When Bi solute in tantalum heminitride (space group P-31m) (chemical-potential range limited by precipitation of the pure elements or by vacancies forming spontaneously, without other compounds as competing phases) is calculated with optB86b-vdW on r2SCAN geometries (remark: the same calculation in r2SCAN missed its lab check; this route is in doubt), the equilibrium activation energy for diffusion by the Ta vacancy mechanism, relative to its most stable site (Ta-rich limit) is 5.39 eV and the equilibrium activation energy for diffusion by the Ta vacancy mechanism, relative to its most stable site (N-rich limit) is 3.84 eV.